Crystal & Space group & System & Method & Remark & Energy per unit area to pull the two half-crystals rigidly apart by 0.15 Å [J m⁻²] & Energy per unit area to pull the two half-crystals rigidly apart by 0.3 Å [J m⁻²] & Energy per unit area to pull the two half-crystals rigidly apart by 0.45 Å [J m⁻²] & Energy per unit area to pull the two half-crystals rigidly apart by 0.52 Å [J m⁻²] & Energy per unit area to pull the two half-crystals rigidly apart by 0.6 Å [J m⁻²] & Energy per unit area to pull the two half-crystals rigidly apart by 0.8 Å [J m⁻²] \\
\hline
CoSi2 & Fm-3m & cleavage on the (210) plane, fluorite-type structure, cut between atomic planes 0.59 Å apart, with Co outermost on one side and Si on the other & DFT-r2SCAN & r2SCAN probably overstates the clean faces' magnetism & 0.145 & 0.488 & 0.925 & 1.139 & 1.385 & 1.974 \\